First-principles data

Within r²SCAN, Li2BeCl4 (I-42m) is found to have a static dielectric constant of 4.4.

Within GGA-PBEsol, ordered Mg0.25Cd0.25Zn0.5S (Amm2) is found to have a static dielectric constant of 8.6.

Within GGA-PBEsol, HgAg2Br2I2 (P1) (remark: doubtful) is found to have a static dielectric constant of 9.2.

Within r²SCAN+D3(BJ), CdNaCsO2 (C2/m) is found to have a static dielectric constant of 11.0.

ordered CaSi0.5Ge1.5O5 (P-1) was studied in r²SCAN, where its static dielectric constant equals 11.0.

Within GGA-PBEsol, MgNaAgSnS4 (I-4) (+2.4% uniaxial strain along [001]) is found to have a static dielectric constant of 8.0.

SnBi2CaO6 (R3) was studied in r²SCAN, where its static dielectric constant equals 34.2.

Within GGA-PBEsol, SrSc2ZrO6 (P-3m1) is found to have a static dielectric constant of 20.1.